{"compound": "Sr+Mo co-substituted ZrO2 with the tetragonal P42/nmc structure (cation-site fractions: 6.25% Sr, 6.25% Mo)", "system": "zero stress, one Zr28Sr2Mo2O64 special quasirandom structure (SQS)", "method": "DFT (PBEsol)", "remark": "the same calculation in r2SCAN+rVV10 missed its lab check", "mean static relative permittivity at constant strain": 40.2, "minimum principal static dielectric constant (clamped, constant strain)": 25.9, "ε_2^S (static, ε_1^S ≤ ε_2^S ≤ ε_3^S, principal values)": 44.1, "largest principal static ε_r at constant strain": 50.6}
{"compound": "monoclinic HfO2, space group P21/c, doped with lanthanum (12.5% of cation sites) and containing 3.12% compensating oxygen vacancies", "system": "in-plane lattice fixed to the polar phase's (001) plane at -2% biaxial strain, most stable orientation of this phase, one Hf28La4O62 special quasirandom structure", "method": "r2SCAN meta-GGA", "remark": "not checked against measurements", "mean static relative permittivity at constant strain": 18.8, "static κ normal to the film at fixed strain, long axis out-of-plane, 2-fold axis in-plane": 16.8, "average high-frequency dielectric constant ε_∞": 4.52, "minimum principal static dielectric constant (clamped, constant strain)": 16.6, "ε_2^S (static, ε_1^S ≤ ε_2^S ≤ ε_3^S, principal values)": 18.9, "largest principal static ε_r at constant strain": 20.9}
{"compound": "anatase TiO2 with 1 Sr for Ti and 1 O vacancy in 16 formula units", "system": "lowest arrangement found, stress-free, space group Pm, the ideal anatase cell's axes a ≤ b, single domain at 0 K and fixed strain", "method": "DFT-LDA", "remark": "the same calculation in r2SCAN+rVV10 missed its lab check; the cell is polar, so this may be a frozen ferroelectric's response", "directionally averaged static relative permittivity ε_r": 35.9, "static dielectric tensor component ε_aa": 35.5, "ε_b(0)": 49.5, "c-axis static dielectric constant": 22.6}
{"compound": "rutile TiO2 with 2 La_Ti and 1 V_O per 8-f.u. cell", "system": "most stable configuration considered, (110) epilayer with -2% biaxial strain, P1 symmetry, undistorted rutile axes ordered so that a ≤ b, one domain, fixed cell, 0 K", "method": "DFT (PBEsol)", "remark": "the same calculation in r2SCAN+rVV10 missed its lab check; the rutile cell is probably only metastable; the rutile cell is partly reconstructed; for one orientation of the dopants; undoped rutile TiO2 comes out much too soft", "directionally averaged static relative permittivity ε_r": 24.7, "total (electronic + ionic) out-of-plane dielectric constant": 13.9, "static dielectric tensor component ε_aa": 21.2, "ε_b(0)": 21.5, "c-axis static dielectric constant": 31.3}
{"compound": "perovskite-structured BaSnO3", "system": "(111) film biaxially strained by 0%, R-3c structure, pseudo-cubic cell with a ≤ b ≤ c, single domain, clamped at constant strain, 0 K", "method": "DFT (PBEsol)", "remark": "not checked against measurements; its symmetry isn't settled; the gap is narrow, which makes responses unsure", "directionally averaged static relative permittivity ε_r": 21.4, "total (electronic + ionic) out-of-plane dielectric constant": 22.2, "static dielectric tensor component ε_aa": 21.4, "ε_b(0)": 21.4, "c-axis static dielectric constant": 21.4}
{"compound": "Pca21-phase HfO2 doped with 6.25% Y and 6.25% Sc (cation-site basis) and containing 3.12% compensating O vacancies (O-site basis)", "system": "zero stress, one Hf28Y2Sc2O62 special quasirandom structure (SQS)", "method": "HSE06 hybrid DFT", "mean static relative permittivity at constant strain": 20.9, "ε_a at fixed strain (static, long axis)": 18.5, "strain-clamped static dielectric constant ε_bb": 21.3, "ε_33^S (static, polar axis c)": 22.9}
{"compound": "perovskite SrTiO3 with 1 Ga_Ti and 1 Nb_Ti substitutions in 4 formula units", "system": "lowest arrangement found, stress-free, space group P4/m, pseudocubic axes a ≤ b ≤ c, single domain at 0 K and fixed strain", "method": "DFT-LDA", "remark": "the same calculation in r2SCAN+rVV10 missed its lab check; functionals disagree over twofold along one direction; functionals disagree on whether it's polar; omits the quantum motion that keeps real SrTiO3 non-polar", "directionally averaged static relative permittivity ε_r": 195, "static dielectric tensor component ε_aa": 125, "ε_b(0)": 125, "c-axis static dielectric constant": 335}
{"compound": "polar orthorhombic (Pca21) Hf0.5Zr0.5O2 with Mg on 6.25% of the cation sites and compensating vacancies on 3.12% of the O sites", "system": "(001)-oriented film at 0% biaxial strain, single Hf15Zr15Mg2O62 special quasirandom structure", "method": "r²SCAN+rVV10", "remark": "not checked against measurements", "mean static relative permittivity at constant strain": 23.3, "ε_zz^S (static, z along the film normal)": 26.3, "average high-frequency dielectric constant ε_∞": 4.75, "ε_a at fixed strain (static, long axis)": 19.7, "strain-clamped static dielectric constant ε_bb": 23.9, "ε_33^S (static, polar axis c)": 26.3}
{"compound": "polar orthorhombic (Pca21) HfO2 with Be on 9.38% of the cation sites and compensating vacancies on 4.69% of the O sites", "system": "stress-free, one quasi-random Hf29Be3O61 cell", "method": "DFT-LDA", "remark": "the polar phase is strongly distorted; a more distorted form of the stress-free polar phase is lower", "mean static relative permittivity at constant strain": 22.2, "ε_a at fixed strain (static, long axis)": 19.2, "strain-clamped static dielectric constant ε_bb": 22.3, "ε_33^S (static, polar axis c)": 25.0}
{"compound": "tetragonal (P42/nmc) ZrO2 with Ge on 3.12% of the cation sites", "system": "stress-free, one quasi-random Zr31GeO64 cell", "method": "r²SCAN+rVV10", "remark": "this method missed its lab check", "mean static relative permittivity at constant strain": 42.0, "minimum principal static dielectric constant (clamped, constant strain)": 19.1, "ε_2^S (static, ε_1^S ≤ ε_2^S ≤ ε_3^S, principal values)": 53.1, "largest principal static ε_r at constant strain": 53.8}
{"compound": "monoclinic (P21/c) Hf0.5Zr0.5O2 with Y on 12.5% of the cation sites, Ce on 6.25% of the cation sites and compensating vacancies on 3.12% of the O sites", "system": "stress-free, one quasi-random Hf13Zr13Y4Ce2O62 cell", "method": "r2SCAN meta-GGA", "remark": "the monoclinic phase is strongly distorted", "mean static relative permittivity at constant strain": 19.4, "minimum principal static dielectric constant (clamped, constant strain)": 17.7, "ε_2^S (static, ε_1^S ≤ ε_2^S ≤ ε_3^S, principal values)": 19.1, "largest principal static ε_r at constant strain": 21.4}
{"compound": "polar orthorhombic (Pca21) Hf0.5Zr0.5O2 with Gd on 6.25% of the cation sites and compensating vacancies on 1.56% of the O sites", "system": "(111)-oriented film at -2% biaxial strain, single Hf15Zr15Gd2O63 special quasirandom structure", "method": "r²SCAN+rVV10", "remark": "not checked against measurements", "mean static relative permittivity at constant strain": 22.2, "ε_zz^S (static, z along the film normal)": 23.0, "average high-frequency dielectric constant ε_∞": 4.85, "ε_a at fixed strain (static, long axis)": 19.2, "strain-clamped static dielectric constant ε_bb": 23.0, "ε_33^S (static, polar axis c)": 24.5}
{"compound": "monoclinic Hf0.5Zr0.5O2, space group P21/c, doped with dysprosium (18.8% of cation sites) and containing 4.69% compensating oxygen vacancies", "system": "zero stress, one Hf13Zr13Dy6O61 special quasirandom structure (SQS)", "method": "r2SCAN meta-GGA", "mean static relative permittivity at constant strain": 18.2, "minimum principal static dielectric constant (clamped, constant strain)": 16.0, "ε_2^S (static, ε_1^S ≤ ε_2^S ≤ ε_3^S, principal values)": 18.7, "largest principal static ε_r at constant strain": 19.7}
{"compound": "polar orthorhombic (Pca21) HfO2 with Lu on 12.5% of the cation sites and Ta on 12.5% of the cation sites", "system": "stress-free, one quasi-random Hf24Lu4Ta4O64 cell", "method": "r²SCAN+rVV10", "mean static relative permittivity at constant strain": 21.9, "ε_a at fixed strain (static, long axis)": 19.6, "strain-clamped static dielectric constant ε_bb": 24.0, "ε_33^S (static, polar axis c)": 22.1}
{"compound": "polar orthorhombic ZrO2 (space group Pca2_1) with 12.5% of the cations replaced by Y and 6.25% by Mo", "system": "zero stress, one Zr26Y4Mo2O64 special quasirandom structure (SQS)", "method": "DFT-LDA", "mean static relative permittivity at constant strain": 26.1, "ε_a at fixed strain (static, long axis)": 21.7, "strain-clamped static dielectric constant ε_bb": 28.7, "ε_33^S (static, polar axis c)": 28.1}
{"compound": "(La, Ta) co-doped monoclinic ZrO2 (P21/c) with 12.5% La and 12.5% Ta on the cation sites", "system": "zero stress, one Zr24La4Ta4O64 special quasirandom structure (SQS)", "method": "DFT-LDA", "mean static relative permittivity at constant strain": 21.8, "minimum principal static dielectric constant (clamped, constant strain)": 17.3, "ε_2^S (static, ε_1^S ≤ ε_2^S ≤ ε_3^S, principal values)": 22.9, "largest principal static ε_r at constant strain": 25.3}
{"compound": "gadolinium–germanium co-doped tetragonal ZrO2 (P42/nmc), on 6.25% and 3.12% of cation sites respectively, with 1.56% of O sites vacant as compensation", "system": "zero stress, one Zr29Gd2GeO63 special quasirandom structure (SQS)", "method": "r²SCAN+rVV10", "remark": "this method missed its lab check", "mean static relative permittivity at constant strain": 34.6, "minimum principal static dielectric constant (clamped, constant strain)": 21.7, "ε_2^S (static, ε_1^S ≤ ε_2^S ≤ ε_3^S, principal values)": 38.9, "largest principal static ε_r at constant strain": 43.1}
{"compound": "Pca21-phase HfO2 doped with 12.5% Gd and 6.25% Ti (cation-site basis) and containing 3.12% compensating O vacancies (O-site basis)", "system": "zero stress, one Hf26Gd4Ti2O62 special quasirandom structure (SQS)", "method": "r²SCAN+rVV10", "remark": "the polar phase is strongly distorted", "mean static relative permittivity at constant strain": 23.2, "ε_a at fixed strain (static, long axis)": 20.1, "strain-clamped static dielectric constant ε_bb": 24.1, "ε_33^S (static, polar axis c)": 25.3}
{"compound": "t-phase HfO2 (P42/nmc) with 6.25% B (cation-site basis) and 1.56% compensating O vacancies (O-site basis)", "system": "zero stress, one Hf30B2O63 special quasirandom structure (SQS)", "method": "HSE06 hybrid DFT", "remark": "the same calculation in r2SCAN+rVV10 missed its lab check; the tetragonal cell is distorted, and is tetragonal only on average", "mean static relative permittivity at constant strain": 26.4, "minimum principal static dielectric constant (clamped, constant strain)": 19.8, "ε_2^S (static, ε_1^S ≤ ε_2^S ≤ ε_3^S, principal values)": 26.8, "largest principal static ε_r at constant strain": 32.5}
{"compound": "polar orthorhombic (Pca21) HfO2 with Be on 3.12% of the cation sites and compensating vacancies on 1.56% of the O sites", "system": "(001)-oriented film at -2% biaxial strain, single Hf31BeO63 special quasirandom structure", "method": "DFT (PBEsol)", "remark": "not checked against measurements", "mean static relative permittivity at constant strain": 21.1, "ε_zz^S (static, z along the film normal)": 22.6, "average high-frequency dielectric constant ε_∞": 5.07, "ε_a at fixed strain (static, long axis)": 18.4, "strain-clamped static dielectric constant ε_bb": 22.4, "ε_33^S (static, polar axis c)": 22.6}
{"compound": "tetragonal (P42/nmc) ZrO2 with Ca on 6.25% of the cation sites and compensating vacancies on 3.12% of the O sites", "system": "clamped to the polar phase's (111) plane at +2% biaxial strain, in its own lowest orientation, one quasi-random Zr30Ca2O62 cell", "method": "DFT (PBEsol)", "remark": "the same calculation in r2SCAN+rVV10 missed its lab check; the tetragonal cell is distorted, and is tetragonal only on average", "mean static relative permittivity at constant strain": 35.7, "out-of-plane static permittivity at fixed strain, fourfold axis about 55° from the film normal": 27.8, "minimum principal static dielectric constant (clamped, constant strain)": 25.8, "ε_2^S (static, ε_1^S ≤ ε_2^S ≤ ε_3^S, principal values)": 30.2, "largest principal static ε_r at constant strain": 51.2}
{"compound": "polar orthorhombic (Pca21) HfO2 with Zr on 50% of the cation sites, with the dopants filling adjacent cation planes in turn, normal to the polar phase's c axis", "system": "stress-free, Hf16Zr16O64 cell", "method": "DFT-LDA", "mean static relative permittivity at constant strain": 22.7, "ε_a at fixed strain (static, long axis)": 20.1, "strain-clamped static dielectric constant ε_bb": 25.1, "ε_33^S (static, polar axis c)": 23.0}
{"compound": "monoclinic (P21/c) ZrO2 with Ge on 6.25% of the cation sites and uncompensated vacancies on 3.12% of the O sites", "system": "stress-free, one quasi-random Zr30Ge2O62 cell", "method": "r2SCAN meta-GGA", "remark": "not checked against measurements", "mean static relative permittivity at constant strain": 20.4, "average high-frequency dielectric constant ε_∞": 4.94, "minimum principal static dielectric constant (clamped, constant strain)": 17.5, "ε_2^S (static, ε_1^S ≤ ε_2^S ≤ ε_3^S, principal values)": 21.1, "largest principal static ε_r at constant strain": 22.4}
{"compound": "monoclinic HfO2, space group P21/c, doped with aluminum (6.25% of cation sites) and containing 1.56% compensating oxygen vacancies", "system": "in-plane lattice fixed to the polar phase's (111) plane at +1% biaxial strain, most stable orientation of this phase, one Hf30Al2O63 special quasirandom structure", "method": "DFT (PBEsol)", "remark": "not checked against measurements; the monoclinic phase is strongly distorted", "mean static relative permittivity at constant strain": 28.0, "low-frequency clamped dielectric constant normal to the film, long axis at about 55° and twofold axis at about 55° to the normal, normal within its acute angle": 22.3, "average high-frequency dielectric constant ε_∞": 4.83, "minimum principal static dielectric constant (clamped, constant strain)": 17.2, "ε_2^S (static, ε_1^S ≤ ε_2^S ≤ ε_3^S, principal values)": 25.2, "largest principal static ε_r at constant strain": 41.6}